Simulation summary

With DFT (r2SCAN), we obtain for UV₄P₂ [No. 136] a volume of 14.8 A^3/atom.
Calculations on Fe₂Mo₃N₆ [No. 162] with DFT (r2SCAN) (remark: the magnetic order is undecided) yield a largest local moment of 3.48 μB, a net magnetization of 0.49 T, an absolute spin polarisation at the Fermi level of 54 % and an E(lowest non-FM order) − E(FM) of -39.2 meV per magnetic atom.
Calculations on V₃Ir₅ [No. 38] with DFT-PBE yield a bulk elastic modulus of 296 GPa.
Calculations on rhombohedral dibismuth tritelluride [No. 166] with r²SCAN+D4 yield a crystal density of 7.45 g/cm3 and a formation energy ΔE_cp relative to the most competing phases of -60 meV atom⁻¹. As measured, Bi2Te3 (R-3m) has a density of 7.5 g/cm³ (solid at its melting point).